Computed values

Q: What does transition-state theory on PBE0-D3(BJ) give for the gas-phase reaction GeMe3(NEt2) → GeHMe3 + EtN=CHMe (remark: not checked against measurements)?
A: The log10[k∞(200 °C)/s⁻¹] is -20.5, the log10[k∞(300 °C)/s⁻¹] is -14.6 and the log10[k∞(400 °C)/s⁻¹] is -10.4.

Q: What does LDA give for La–Sc co-doped polar o-phase HfO2 (Pca2_1) with La on 3.12% and Sc on 3.12% of cation sites, compensated by vacancies on 1.56% of O sites (cell relaxed to zero stress, single Hf30LaScO63 SQS, lowest-energy polarization inversion path found with no imposed uniformity, 32 f.u.) (remark: not checked against measurements)?
A: The switching barrier E_b is 47.7 meV per formula unit.

Q: What does LAK on r2SCAN geometries give for crystalline InGaZnO4 (R3m) at a substitutional Lu doping level of 3.1×10²¹/cm³ (Ga-site fraction 25%) (host crystal with unmixed Ga and Zn layers at its undoped r2SCAN lattice constants, regularly spaced neutral dopants, without spin-orbit effects) (remark: not checked against measurements)?
A: The calculated energy gap of the pure host crystal is 1.981 eV and the energy separation of filled and empty bands in the doped crystal at the calculated k-points is 2.152 eV.

Q: What does ωB97M-V//r2SCAN+rVV10 give for the reaction O-H* + Ta(NMe2)5 → O-Ta(NMe2)4* + HNMe2 (Ta(NMe2)5 = pentakis(dimethylamido)tantalum) on amorphous Al2O3 with 7.2×10¹⁴ OH/cm² (in-plane cell area 1.11 nm²) (remark: r2SCAN+rVV10 missed its lab check on barriers; crowded by its periodic images; includes a rearrangement of the surface; one patch of a glass that a learned potential made; other bonds change too; the slab has a lower form)?
A: The barrier height measured from the adsorbed state is 0.58 eV.

Q: What does harmonic transition-state theory on optB88-vdW//rev-vdW-DF2 give for the reaction CH2C(O)CHCC(C)CC* → CHC(O)CHCC(C)CC* + H* on Ru(10-11) (remark: the same calculation in rev-vdW-DF2 missed its lab check on barriers)?
A: The 200 °C forward rate constant, log10(k/s⁻¹) is 7.2, the 300 °C forward rate constant, log10(k/s⁻¹) is 8.2, the 400 °C forward rate constant, log10(k/s⁻¹) is 9.0 and the log₁₀(k_−1/s⁻¹), reverse step, per site with θ = 1 for each reacting adsorbate, T = 300 °C is 7.3.

Task: estimate the TASK on r2SCAN+rVV10 geometries result for (0001)-oriented wurtzite AlN between shorted (111)-oriented palladium electrodes (8 cation layers thick, fcc Pd strained to match the film, abrupt interfaces, single domain) (remark: not checked against measurements).
Answer: E_⊥ in the film (normal to the film plane, negative if opposing P) -2.5 MV/cm

Q: What does PBE0-D3(BJ)//ωB97X-D3(BJ) give for the gas-phase electron-impact dissociative ionization e + IrCl(CO)2 → IrCl(CO)⁺ + CO + 2e (remark: not checked against measurements)?
A: The thermodynamic energy threshold E_thr at 0 K is 11.89 eV.

Q: What does r2SCAN ΔSCF on r2SCAN+rVV10 geometries give for a surface Zr atom (bonded to 5 O, and to Cl of the adsorbate; 0.8 Å below the adsorbate-free surface's top heavy atom) beside reacted AlCl3 (split into AlCl2 (on O and Zr) and Cl (on Zr)) on pristine (-111) facet of m-ZrO2 (0.75 nm⁻² coverage) (remark: its lab check passed, but had no case like this; its calibration, in a metal, may not carry over; other products may be lower; less sure for a transition metal in a compound)?
A: The BE(Zr 3d5/2) relative to E_vac of the surface prior to adsorption (single-line experimental calibration) is 186.71 eV.

Task: estimate the r2SCAN+rVV10 on rev-vdW-DF2 geometries result for an ordered monolayer of the thiol C11H24OS (R-SH → RS* + H*, R = 11-hydroxyundecyl, H* on a surface anion) on (001) face of bare monoclinic HfO2 (surface density 2.53 molecules per nm², 2 in each cell) (remark: this kind of calculation missed its lab check; such changes were mostly too negative; includes a rearrangement of the surface).
Answer: surface-dipole contribution to the work function change on coating (vacuum-level step, no band bending) -1.09 eV

Task: estimate the r2SCAN+rVV10 result for aluminum at the tungsten position (AlW) in tungstenite (WS2) (P6_3/mmc) (remark: this charge state isn't settled).
Answer: aluminum Bader net charge at a total defect charge of 0 2.38 e and aluminum Bader net charge at a total defect charge of -1 2.39 e

Q: What does r2SCAN on HSE06 geometries give for copper at the silicon position (CuSi) in zinc-blende SiGe (F-43m) (an ordered alloy, charge 0, spin 1/2, about Cs symmetry, nucleus: Cu with 4 Ge at 2.33 to 2.39 Å, part of the defect, 2.39 Å from the atom with the most spin) (remark: transition-metal guests' couplings missed their lab check; not the lowest state that a search found; not HSE06's ground state; probably depends on the cell's size; a mean over unlike nuclei or directions; sensitive to the k-mesh; rough, as it's sensitive to the k-mesh; the orbital term is left out, and may be large)?
A: The ⁶³Cu anisotropic hyperfine constant b (A∥ = a + 2b) is 48.7 MHz.

Task: estimate the scalar-relativistic Hartree-Fock result for an isolated pair of neutral Zn and Tc atoms (lowest electronic state found, head-on collision, by centre-of-mass energy) (remark: not checked against measurements).
Answer: minimum internuclear distance at a collision energy of 3000 eV 0.4357 Å

Task: estimate the optB88-vdW//r2SCAN+rVV10 result for the reaction Ru(PhEt)(Et-chd) → Ru(PhEt)* + Et-chd* (Ru(PhEt)(Et-chd) = (1-ethyl-1,4-cyclohexadiene)(ethylbenzene)ruthenium) at a full inhibitor layer of butylphosphonic acid (bound by BuPO3H2 → PC4H10O3* + ½ H2; 5.6 per nm²) on bare TiN(100) (1.78 nm² cell) (remark: not checked against measurements; a structure isn't fully relaxed; a surface atom is drawn up, over an unknown barrier; from a constrained structure, not a true saddle; its electronic state is in doubt).
Answer: saddle-point energy relative to the isolated reactants 10.26 eV, barrier height measured from the adsorbed state 10.96 eV and transition-state energy difference between the inhibited and uninhibited surfaces (inhibited − uninhibited, each at its best site) 10.28 eV

Task: estimate the r2SCAN result for the 3C polytype of SiC (F-43m) with phosphorus substituting for 6.25% of the silicon at a dopant density of 3.0×10²¹ cm⁻³ (neutral impurities periodically arranged on sites of -43m symmetry, cell dimensions from r2SCAN for the undoped crystal) (remark: not checked against measurements).
Answer: avg. NN bond length at the P atom 1.826 Å, P off-center displacement 0.00 Å and average nearest-neighbor distance of the replaced atom in the undoped crystal 1.887 Å

Q: What does B3LYP-D4/C-PCM give for the third transition state in the aqueous cleavage of the Si-F bond of Si(OSiH3)3-F (a cluster model of fluorinated SiO2) by water (helped by F⁻) (3 further explicit waters, etchant at 1 mol/L, associative path; at this point: Si-F breaks)?
A: The Si(central)–F(leaving) bond length is 2.220 Å and the imaginary frequency magnitude is 131 cm-1.

Task: estimate the LDA result for ZrO2:La (Pca2₁, 12.5% cation-site substitution, 3.12% of O sites vacant for charge balance) (zero stress, one Zr28La4O62 special quasirandom structure (SQS)) (remark: the polar phase is strongly distorted).
Answer: mean static k value at fixed strain 35.7, ε_11^S (static, a = long axis) 24.5, ε_b at fixed strain (static) 32.5 and static dielectric constant parallel to the polarization axis c at constant strain 50.1

Task: estimate the ωB97M-V//ωB97X-D3(BJ) result for gaseous W(iPr)F4 (name: tetrafluoro(isopropyl)tungsten) (remark: not checked against measurements).
Answer: EA_ad 1.96 eV

Task: estimate the r2SCAN result for the polar Pca2₁ phase of HfO2 with 3.12 cat.% La and 3.12 cat.% Ta (zero pressure, single Hf30LaTaO64 SQS realization, uniform (no nucleation or domain walls) switching via Pbcm with through-plane O displacement past the cations) (remark: the same calculation in r2SCAN+rVV10 missed its lab check; real films switch at far lower fields).
Answer: ideal coercive field from the steepest point of the switching energy profile, forward 18.6 MV/cm and E_c,int from the path's maximum slope, backward direction 19.3 MV/cm

Q: What does PBE0-D3(BJ)//ωB97X-D3(BJ) give for the gas-phase electron-impact dissociative ionization e + POCl2 → PCl2⁺ + O + 2e (remark: not checked against measurements)?
A: The thermodynamic energy threshold E_thr at 0 K is 13.47 eV.

Q: What does r2SCAN+rVV10 give for monolayer CdBr2 on monolayer InSe in antiparallel AbbA CbA stacking (sites labeled bottom to top, uppercase for anions and lowercase for cations, strained to the same lattice parameter) (remark: not checked against measurements)?
A: The valence band maximum with respect to the top-side vacuum level, at 0.26 of the Γ→K distance is -6.164 eV, the fraction of the VBM state localized on layer 1 from the bottom is 95 %, the fraction of the VBM state localized on layer 2 from the bottom is 5 %, the Γ-valley conduction band edge E_c relative to the vacuum level on the upper side is -4.175 eV, the proportion of the conduction-band-edge state localised in layer 1 from the bottom is 81 % and the proportion of the conduction-band-edge state localised in layer 2 from the bottom is 19 %.

Task: estimate the PBE0-D3(BJ) result for gaseous Sn(hfac)2 (hfac: hexafluoroacetylacetonato).
Answer: magnitude of the dipole moment 1.01 D, ε_HOMO -8.24 eV, calculated ε_LUMO − ε_HOMO 5.15 eV, zero point energy 351.6 kJ mol⁻¹, standard absolute molar entropy, 298 K 734 J/(mol K) and harmonic vibrational frequency of the most intense IR band 1243 cm-1

Task: estimate the LAK with a full core hole on r2SCAN geometries result for an O atom (neighbours Ga at 1.82 Å (which has 4 O), In at 2.08 Å (5 O), In at 2.13 Å (5 O); 2.39 Å from the defect) at an O vacancy (charge +2; the missing O was bonded to 4 In; nearest metals In at 2.4 Å, In at 2.5 Å, In at 2.6 Å, In at 3.1 Å and In at 3.2 Å) in amorphous oxide of In and Ga in the atomic ratio 3:1 (smeared by 1 eV, energy axis anchored to the peak position measured for ZnO) (remark: such values missed their lab check; a learned potential made the glass; includes a lasting rearrangement of the glass).
Answer: E_onset (O K-edge, σ = 0.25 Mb) 531.85 eV, O K-edge XAS intensity-weighted average energy (IWAE, 528–548 eV) 538.48 eV, E_peak (O K-edge XAS, peak 1 of 3) 534.4 eV, O K-edge XAS peak position (peak 2 of 3) 539.2 eV and hν at O K-edge XAS peak 3 of 3 543.4 eV

Q: What does transition-state theory with Eckart tunneling on r2SCAN-D4//ωB97X-D3(BJ) give for the gas-phase ligand exchange Si(CH3)3(N(CH3)2) + BH3 → SiH(CH3)3 + BH2N(CH3)2 (remark: not checked against measurements; overstated, as the saddle lies below the reactants)?
A: The log10 k_HPL at 100 °C (k in cm³/molecule/s) is -9.5, the log10 k_HPL at 200 °C (k in cm³/molecule/s) is -10.3, the log10 k_HPL at 300 °C (k in cm³/molecule/s) is -11.0 and the log10 k_HPL at 400 °C (k in cm³/molecule/s) is -11.5.

Q: What does LAK on r2SCAN geometries give for an O atom (bonded to 3 In and 1 Zn at 2.06 to 2.17 Å) in amorphous In-Zn oxide (In:Zn = 1:1) (defect-free, quenched sample 1) (remark: such values missed their lab check; a learned potential made the glass)?
A: The ¹⁷O quadrupole coupling constant (C_Q) is -2.62 MHz.

Task: estimate the CCSD(T)//ωB97X-D3(BJ) result for the gas-phase dissociative ionization e⁻ + YMeCl2 → YMeCl⁺ + Cl + 2 e⁻ (remark: not checked against measurements).
Answer: thermodynamic energy threshold E_thr at 0 K 11.56 eV

Q: What does HSE06 give for a Si dangling bond (backed by two O and one Si) with added F near the interface of SiO2 on Si(110) (1.4 Å into the amorphous SiO2 from interface 1) (remark: one site in one model; the site was built around H, so may be tight; a lower structure may be missing; not checked against measurements)?
A: The binding energy referenced to interstitial fluorine 7.8 Å inside the silicon (positive when bound, Fermi level at the silicon valence band edge) is 2.82 eV, the binding energy relative to interstitial F at a depth of 7.8 Å in the Si (positive if bound) with the Fermi level at Si midgap is 3.95 eV and the energy cost of moving the bound F to an interstitial site 7.8 Å into the Si when the Fermi level lies at the Si conduction band minimum (CBM) is 3.95 eV.

Q: What does r2SCAN+rVV10 give for the reaction Si-N + NH3 → Si-NH2 + H-N of one molecule with one Si-N bond in hydrogenated amorphous silicon nitride (a-SiN:H, 20 at.% H, Si44N62H26 supercell) (one typical bond, r = 1.71 Å, θ(Si–N–Si) = 111°/131° to it, nearest neighbors of attacked Si: 4 N, of leaving N: 3 Si) (remark: barely checked against measurements; the glass is a bond-switching model; probably about 0.2 eV too low, to judge by coupled cluster on molecules; the attacked bond doesn't fully break)?
A: The ΔE‡ (relative to the separated gas molecule and glass) is 3.34 eV and the reaction barrier measured from the molecule's most stable state beside the bond is 2.35 eV.

Task: estimate the LDA result for rutile-phase TiO2 containing 1 Zn and 1 W in place of Ti atoms per 8 formula units (Cm symmetry, lowest in energy of the configurations tested, zero-stress cell, axes as in ideal rutile (a ≤ b), single domain at constant strain and 0 K) (remark: the same calculation in r2SCAN+rVV10 missed its lab check; functionals give different space groups; the cell is polar, so this may be a frozen ferroelectric's response; undoped rutile TiO2 comes out much too soft).
Answer: effective k value along b over ±1 MV/cm 119, polarization change ΔP along b under a field of 1 MV/cm applied in the stiffer sense 9.36 μC/cm², energy storage density at 1 MV/cm along b, in the stiffer direction 4.33 J/cm³, b-axis polarization induced by a 1 MV/cm field of the softer polarity 11.57 μC/cm² and b-axis energy storage density (ESD) at 1 MV/cm in the softer sense 5.89 J/cm³

Task: estimate the LDA result for polar orthorhombic (Pca21) Hf0.5Zr0.5O2 with Si on 6.25% of the cation sites (clamped to the polar phase's (001) plane at -1% biaxial strain, in its own lowest orientation, one quasi-random Hf15Zr15Si2O64 cell) (remark: not checked against measurements; the monoclinic phase is strongly distorted).
Answer: excess energy over the monoclinic thin film 21.2 meV per formula unit

Task: estimate the r2SCAN result for an O atom (bonded to 1 In, 1 Ga and 1 Zn; 3.40 Å from the defect) at interstitial H (charge -1; as a hydroxyl; nearest metals Zn at 2.4 Å, Zn at 2.5 Å, Ga at 2.5 Å, Zn at 2.8 Å and In at 3.1 Å) in a-InGaZnO (In:Ga:Zn = 1:3:2) (remark: not checked against measurements; a learned potential made the glass; metals trap two of the electrons, and in HSE06 such forms are almost never as stable as charge +1; includes a lasting rearrangement of the glass; without the cell's charged background, about 0.2 eV higher per unit of positive charge; with the core hole its sign may differ).
Answer: ΔE_B(O 1s, initial state) with respect to the pristine-film O average -0.21 eV and initial-state contribution to the O 1s binding energy shift, referenced to the same atom with no defect present -0.08 eV

Task: estimate the RPBE//r2SCAN+rVV10 result for the reaction Ni(NH3)* + NH3(g) → Ni(NH3)2* at a top Ni atom (originally bonded to 5 Cl) on NiCl2(10-14) surface (1.44 nm² slab cell) (remark: not checked against measurements).
Answer: ligand uptake energy (negative = exothermic) -0.21 eV

Task: estimate the ωB97X-D3(BJ) result for the gas-phase reaction Ru(EtCp)(dmpd) + Si(NH2)4 → Ru(NHSi(NH2)3)(EtCp) + Hdmpd (second reactant: a molecular model of an amino group; surface modeled: silicon nitride; Hdmpd: 2,4-dimethyl-1,3-pentadiene, dmpd: 2,4-dimethylpentadienyl) (remark: the new group bends back onto the metal, which a surface may not allow).
Answer: ΔS_rxn at 298 K and 1 bar 58.5 J/(mol K) and ΔZPE_rxn -4.1 kJ mol⁻¹